Formula, System, Method, Remark, Work function difference (coated minus uncoated) [eV]
bare RuO2(110), "ordered monolayer of the carboxylic acid C13H26O2 (R-COOH → RCOO* + H*, R = dodecyl, H* on a surface anion), 3.4 molecules per nm², 2 per cell", r2SCAN+rVV10 on rev-vdW-DF2 geometries, "this kind of calculation missed its lab check; r2SCAN+rVV10's magnetism here may be an artefact; such changes were mostly too negative; without spin, though the layer may be magnetic", -0.76